Simulation summary

With B3LYP-D4/C-PCM, we obtain for the first transition state in the aqueous cleavage of the Si-N bond of SiF3-NHSiF3 (a cluster model of silicon nitride) by F⁻ (3 further explicit waters, etchant at 1 mol/L, associative path; at this point: Si-F forms) a d(Si–N) for the bond to the leaving group of 1.679 Å, a magnitude of the imaginary vibrational frequency of 55 cm-1, an interatomic distance r(Si-F) for the developing bond of 2.894 Å and an angle between the forming bond and the leaving-group bond of 65 degrees.

Calculations on the transition state of the gas-phase ligand exchange Rh(Me-amd)(CO)2 + SiH3N(CH3)2 → Rh(N(CH3)2)(CO)2 + SiH3N(C(CH3)(NCH3))(CH3) (singlet path, step 1 of 2; Me-amd: N,N'-dimethylacetamidinate) with ωB97X-D3(BJ) yield a Si-N internuclear distance for the bond formed in going from reactants to products of 2.71 Å and a Mayer bond order (MBO) of the Si–N bond created during the reaction of 0.10.